Calculated properties

We ran HSE on YTiIr2Al (I-4m2) and found that its density of states N(E) averaged over approximately EF ± 0.2 eV is 0.539 states/eV per atom. When Zr2As (#139) is calculated with LAK, the density of states N(E) averaged over approximately EF ± 0.2 eV is 0.568 states/eV per atom. We ran r²SCAN on AuPd4In (#156) and found that its density of states N(E) averaged over approximately EF ± 0.2 eV is 0.918 states/eV per atom, its polarization-averaged intraband plasma energy is 4.533 eV, its unscreened plasma energy in the basal plane is 4.716 eV, its c-axis unscreened plasma energy is 4.143 eV, its ⟨ρλ⟩ (orientational average) is 10.87 10⁻¹⁶ Ω m² and its bulk resistivity × MFP, basal plane is 8.895 10⁻¹⁶ Ω m². We ran HSE on LaPdInGa2 (I-4m2) (on the lattice of LaPdHgGa2) and found that its density of states N(E) averaged over approximately EF ± 0.2 eV is 0.320 states/eV per atom. When MnGaSi (#139) is calculated with MGGAC, the density of states N(E) averaged over approximately EF ± 0.2 eV is 0.404 states/eV per atom. When CaCuZn2 (#160) is calculated with WC, the density of states N(E) averaged over approximately EF ± 0.2 eV is 0.472 states/eV per atom and the average Fermi velocity is 6.987 10⁵ m/s. We ran optPBE-vdW on Nb4C2SeSTe2 (#8) (+1.5% biaxial strain in the (100) plane) and found that its density of states N(E) averaged over approximately EF ± 0.2 eV is 0.196 states/eV per atom. When HfRuRhGa (#216) (+4.5% biaxial strain in the (001) plane, other dimensions held) is calculated with HSE, the density of states N(E) averaged over approximately EF ± 0.2 eV is 0.071 states/eV per atom, the E_strain is 86.72 meV per atom and the average in-plane stress (tensile positive) is 18.45 GPa.